Simulation summary

trigonal Ba$_{2}$NI (P$\bar{3}$m1, no. 164) was studied in HSE06 hybrid DFT, where its theoretical band gap equals 2.3 eV.

Within r²SCAN0, cubic thallium magnesium scandium fluoride TlMgScF$_{6}$ (F$\bar{4}$3m, no. 216) is found to have a theoretical band gap of 7.2 eV.